Calculated properties

tetragonal indium hydride (In5H9) (I4mm, tetragonal) by LDA (remark: doubtful: it includes the strain energy of another functional's geometry) -> energy of formation 0.33 eV/atom
cubic tantalum germanide (TaGe) (F-43m, cubic) by r2SCAN -> energy of formation 0.97 eV/atom
rhombohedral Cd2Zn2STe3 (R3m, rhombohedral) by PET-OMat-S (machine-learned potential) -> energy of formation -0.45 eV/atom
stishovite (SiO2) by LDA (remark: doubtful: it includes the strain energy of another functional's geometry) -> energy of formation -3.16 eV/atom; vs experimental value: formation enthalpy -874.4 kJ/mol, or -3.0207 eV/atom (stishovite, 298 K)